## monoclinic HfO2 (space group P21/c), Nb on Hf's site next to interstitial H, charge +1, C1 symmetry, local vibrational mode: the highest of 2, mainly a stretch of O-H
RPBE at r²SCAN's lattice results
harmonic wavenumber: 3364 cm-1

## NH<sub>2</sub>/NH-terminated β-Si<sub>3</sub>N<sub>4</sub>(0001) (6.0 NH<sub>2</sub> nm⁻², 6.0 NH nm⁻²), band of the C-H stretch of CH3 bonded to N (the 3rd highest in wavenumber of 3 such; 3 modes per cell) at the reacting site after the step N-H* + SiMe2(NMe2)2 → N-SiMe(NMe2)2* + CH4, cell covering 1.5 square nanometres
PBEsol results
remark: such values missed their lab check in r2SCAN+rVV10; the product may have lower forms
harmonic wavenumber (intensity-weighted mean): 2839 cm-1

## Ge(100)-(2×1), with one OH and one H on each dimer, and every OH on the same side of the row, band of the bend of OH bonded to Ge and Hf (the higher in wavenumber of 2 such; one mode per cell) at the reacting site after the step O-H* + HfCl4 → O-HfCl3* + HCl, 1.3 nm² cell
PBEsol results
remark: the product may have lower forms
harmonic wavenumber: 979 cm-1

## α-cristobalite SiO2(101) with 4.9 single silanols per nm², band of the Si-O stretch of O bonded to Hf and Si (mixed with the Hf-O stretch of O bonded to Hf and Si; one mode per cell) at the reacting site before the step Hf-O-H* + ZrCl4 → Hf-O-ZrCl3* + HCl (earlier: HfCl4 binds at O-H and loses Cl as HCl, then H2O replaces the grafted group's Cl with OH, releasing HCl (three times)), 1.6 nm² cell
PBEsol results
remark: such values missed their lab check in r2SCAN+rVV10
harmonic wavenumber: 1037 cm-1

## gaseous RuCl2⁻, quartet, anion of: ruthenium dichloride
ωB97X-D3(BJ) results
harmonic wavenumber (mode 1 of 4 in ascending order): 79 cm-1
harmonic wavenumber (mode 2 of 4 in ascending order): 80 cm-1
harmonic wavenumber (mode 3 of 4 in ascending order): 287 cm-1
harmonic wavenumber (mode 4 of 4 in ascending order): 346 cm-1

## clean Si(001)-2×1, band of the bend of SiH bonded to three Si (2 modes per cell) at the reacting site after the step SiH4(g) → SiH3* + H* (at the two atoms of one dimer (bare Si and bare Si)), 2.4 nm² cell
r²SCAN+rVV10 results
remark: the product may have lower forms
harmonic wavenumber (intensity-weighted mean): 618 cm-1
harmonic wavenumber with D in place of H: 466 cm-1

## amorphous InGaZnO4 with 6.9 OH per nm², band of the bend of OH bonded to Ga and In (the 3rd highest in wavenumber of 3 such; 2 modes per cell), 1.2 nm² cell
rev-vdW-DF2 results
remark: such values missed their lab check in r2SCAN+rVV10; one small patch, and a learned potential made the glass
harmonic wavenumber (intensity-weighted mean): 797 cm-1

## α-Al2O3 (space group R-3c), C on Al's site next to F on O's site, charge 0, C1 symmetry, local vibrational mode: the 2nd highest of 2
PBEsol at r²SCAN's lattice results
remark: its lab check passed, but had no case like this; may lie within the host's longitudinal optical band
harmonic wavenumber: 882 cm-1

## gaseous GaI3⁻, doublet, anion of: gallium triiodide
ωB97X-D3(BJ) results
harmonic wavenumber (mode 1 of 6 in ascending order): 49 cm-1
harmonic wavenumber (mode 2 of 6 in ascending order): 49 cm-1
harmonic wavenumber (mode 3 of 6 in ascending order): 74 cm-1
harmonic wavenumber (mode 4 of 6 in ascending order): 180 cm-1
harmonic wavenumber (mode 5 of 6 in ascending order): 222 cm-1
harmonic wavenumber (mode 6 of 6 in ascending order): 222 cm-1

## cubic GaAs, phosphorus on the gallium site (PGa), charge +1, Td symmetry, local vibrational mode: the only one, 3-fold degenerate
PBEsol at r²SCAN's lattice results
remark: the cell may be too small; may lie within the host's longitudinal optical band
harmonic wavenumber (64-site cell, one k-point): 313 cm-1

## gaseous NbO2⁻, singlet, anion of: niobium dioxide
ωB97X-D3(BJ) results
harmonic wavenumber (mode 1 of 3 in ascending order): 317 cm-1
harmonic wavenumber (mode 2 of 3 in ascending order): 933 cm-1
harmonic wavenumber (mode 3 of 3 in ascending order): 987 cm-1